Calculated properties

A15 Mo3Ge [Pm-3n], Sn substituting for Ge, 1 in 8
functional: r2SCAN
lattice constant a: 4.961 Å
mean distance from the doped site to its 12 nearest neighbours: 2.827 Å
change in volume per atom: 1.289 %

InAgTe2 [R3m], Mg substitutional on Ag (Mg_Ag), substitution level 1/7
functional: PBE
lattice constant a: 4.692 Å
lattice constant c: 22.40 Å
mean distance from the doped site to its 4 nearest neighbours: 2.825 Å
change in volume per atom: 1.065 %

Al5GaSb6 [Cm], Si substituting for Al (site 2 of 3), 20% Si
functional: r2SCAN
lattice constant a: 7.557 Å
lattice constant b: 13.11 Å
lattice constant c: 7.550 Å
mean distance from the doped site to its 4 nearest neighbours: 2.665 Å
change in volume per atom: -0.029 %

Ga2AlN3 [Cmc21], O substitutional on N (O_N) (next to 2 Al and 2 Ga), 16.7% O-doped
functional: PBEsol
lattice constant a: 9.463 Å
lattice constant b: 5.554 Å
lattice constant c: 5.189 Å
mean distance from the doped site to its 4 nearest neighbours: 2.011 Å
change in volume per atom: 2.752 %

ordered Al0.5Ga0.5P [P-4m2]
functional: PBEsol
lattice constant a: 3.860 Å
lattice constant c: 5.448 Å

Na2Cu2TeO6 [C2/m], V substituting for Te, 1 in 4
functional: PBEsol
lattice constant a: 5.763 Å
lattice constant b: 8.553 Å
lattice constant c: 5.977 Å
mean distance from the doped site to its 6 nearest neighbours: 1.906 Å
change in volume per atom: -1.860 %

ordered CdS0.5Se0.5 [P-4m2], Cl substitutional on Se (Cl_Se), substitution level 1/8
functional: PBE
lattice constant a: 4.290 Å
lattice constant c: 6.094 Å
mean distance from the doped site to its 4 nearest neighbours: 2.847 Å
change in volume per atom: 1.371 %

Ge2Sb4SeTe7 [P1], Sn substituting for Sb (site 3 of 4), 1 in 8
functional: r2SCAN+rVV10
lattice constant a: 4.185 Å
lattice constant b: 7.273 Å
lattice constant c: 14.17 Å
mean distance from the doped site to its 6 nearest neighbours: 3.072 Å
change in volume per atom: -0.686 %